DFT results

We ran PET-OMat-S (machine-learned potential) on PtPdNi2Ge4 [Pm] and found that its isotropic shear modulus μ (Hill approximation) is 47.48 GPa, its E_Hill is 126.9 GPa, its ν (Hill average) is 0.336, its speed of sound (longitudinal, polycrystalline) is 4.463 km s⁻¹, its aggregate shear-wave velocity VS is 2.219 km s⁻¹ and its Debye characteristic temperature from elastic data is 298.8 K.